crystal	space group	case	functional	remark	result
PtZrSSe₃	Pm	-	PET-OMAD-S+D3(BJ) (machine-learned potential)	-	shear modulus (Hill average) 29.21 GPa; Young's modulus (Hill average) 74.26 GPa; Poisson's ratio (Hill average) 0.271
Cu₂CaBaSi₂	P3̄m1	neutral V_Ca defect, 24-atom supercell, elemental reference states	DFT (LDA)	doubtful: it includes the strain energy of another functional's geometry	formation energy 4.48 eV
Ru₂Ca₂O₇	I4₁/amd	F_O defect (next to 2 Ru), site fraction 1/28	DFT (r2SCAN)	-	lattice constant a 7.207 Å; lattice constant c 10.16 Å; mean distance from the doped site to its 2 nearest neighbours 2.110 Å; change in volume per atom 0.505 %
KCl₃	P1̄	-	DFT (r2SCAN)	-	lattice constant a 5.464 Å; lattice constant b 6.130 Å; lattice constant c 7.877 Å
CuScSe₂	P3m1	-	hybrid DFT (HSE06)	-	elastic constant C44 22.84 GPa; Poisson's ratio (Hill average) 0.315; longitudinal speed of sound in a polycrystal 4.581 km/s; transverse speed of sound in a polycrystal 2.382 km/s; elastic Debye temperature 286.6 K
InGa4P2Sb3	Cm	Sn substituting for Sb (next to 2 Ga and 2 In), 1 in 9	DFT (LDA)	-	density of states within about 0.4 eV of the Fermi level 0.077 states/eV per atom
ordered InP₀.₅Sb₀.₅	Pm	neutral V_In defect (site 5 of 6), 24-atom supercell, elemental reference states	DFT (LDA)	doubtful: it includes the strain energy of another functional's geometry	formation energy 3.07 eV
(110) Al₃CuAg₄ surface	P2/m	t_film = 9.8 Å	HSEsol	-	density of states within about 0.2 eV of the Fermi level 0.242 states/eV per atom
ZnCPN	Fdd2	-	hybrid DFT (HSE06)	-	density 2.727 g/cm³; mean distance to the nearest neighbour 1.531 Å; lattice constant a 12.71 Å; lattice constant b 16.10 Å; lattice constant c 5.825 Å; mean distance from N to its nearest neighbour 1.197 Å
NiTe	R3m	-	hybrid DFT (HSE06)	-	density of states within about 0.2 eV of the Fermi level 0.362 states/eV per atom
(112̄0) Pt₃Ti₂ZrSi₃ surface	P3m1	t_film = 4.2 Å	DFT (PBEsol)	-	surface energy 2.12 J/m²
Bi₃TeS₂	P3̄m1	neutral V_S defect (6-fold site), 48-site supercell	MS-B86bl	-	computed gap between filled and empty levels 0.026 eV
GaInCu₂S₄	I4̄2m	Hg_Cu defect, site fraction 1/8	PET-MAD-S 1.6 (machine-learned potential)	-	substitution energy 1.39 eV
Ni₃PtFe₃Mn	Imm2	-	AM05	-	density of states within about 0.4 eV of the Fermi level 1.104 states/eV per atom; spin polarisation near the Fermi level -0.85 %; largest spin moment on one atom 2.644 μB
(101) GaFe₅Ti₄ surface	P4/mmm	t_film = 5.7 Å	PBEsol+DMFT	-	largest lasting moment of a d shell in the paramagnet 2.455 μB; largest instantaneous moment of a d shell 2.691 μB
Ga₂Co₂₁B₆	Fm3̄m	Fe_Co defect (next to 2 B), site fraction 1/21	hybrid DFT (HSE06)	doubtful: the cells may be in different spin or electronic states, so their differences needn't come from the stated change	density of states within about 0.4 eV of the Fermi level 0.178 states/eV per atom; spin polarisation near the Fermi level 4.72 %; net spin moment of the cell 38.03 μB; largest spin moment on one atom 3.240 μB
MgCo2BiO6	R3	-	DFT (LDA)	-	density of states within about 0.4 eV of the Fermi level 0.458 states/eV per atom
MgP₂	Cmce	Pb_P defect (3-fold site), site fraction 1/48	MS1	doubtful: it includes the strain energy of another functional's geometry	substitution energy 2.44 eV
Hf₂ScB₆	P3̄1m	neutral V_B defect, 27-atom supercell, elemental reference states	DFT (PBEsol)	-	formation energy 4.08 eV
Ag₃Sc₃Mg₂	P1̄	neutral Ag_Sc defect (next to 6 Ag, 4 Mg and 4 Sc), 32-site supercell	DFT (PBEsol)	doubtful: it relaxed to a cell whose proportions differ from the given one's by over 8%	density of states within about 0.4 eV of the Fermi level 0.793 states/eV per atom
(112̄0) ordered InP₀.₅As₀.₅ surface	P6̄m2	t_film = 9.7 Å	hybrid DFT (HSE06)	doubtful: it includes the strain energy of another functional's geometry	surface energy 0.52 J/m²
CaCuAs	P-6m2	(11-20) surface, 8.1 Å film	DFT (r2SCAN)	-	surface energy 1.07 J/m²
SrLa2O4	Fd-3m	P substituting for O, 1 in 16	PBEsol+D3	-	net spin moment of the cell 1 μB; largest spin moment on one atom 0.744 μB
(101̄1) Co₆Ti₇ surface	R3̄m	t_film = 12.5 Å	hybrid DFT (HSE06)	doubtful: it includes the strain energy of another functional's geometry	surface energy 2.57 J/m²
(110) GaAu surface	Pnma	t_film = 4.7 Å	DFT (PBEsol)	-	density of states within about 0.2 eV of the Fermi level 0.397 states/eV per atom
ordered In₀.₈₇₅Al₀.₁₂₅P	Fmm2	neutral Pᵢ defect, 32-site supercell	hybrid DFT (HSE06)	-	computed widest gap near the Fermi level 1.252 eV; computed gap between filled and empty levels 0.000 eV
Ga₉ZnMg₂	P4/mmm	Cd_Mg defect, site fraction 1/4	hybrid DFT (HSE06)	-	density of states within about 0.4 eV of the Fermi level 0.323 states/eV per atom
ZnPtHfMg	F4̄3m	-	r2SCAN+D3(BJ)+SOC	-	density of states within about 0.2 eV of the Fermi level 0.420 states/eV per atom; mean Fermi velocity 4.235 10⁵ m/s
keatite (SiO₂)	-	neutral V_Si defect (site 2 of 2), 36-atom cell, Si-rich growth conditions	vdW-DF-C09	doubtful: it includes the strain energy of another functional's geometry	formation energy 15.87 eV
WCo2Pt	I-4m2	(100) surface, 3.7 Å film	DFT (LDA)	doubtful: the result may owe much to the strain of another method's geometry	work function 5.22 eV
SnPt₇	Fm3̄m	Ir_Pt defect (next to 12 Pt), site fraction 1/28	DFT (r2SCAN)	-	substitution energy 0.42 eV
GaMoTa₂	P4/mmm	Al_Ga defect, site fraction 1/8	BEEF-vdW	-	substitution energy -0.06 eV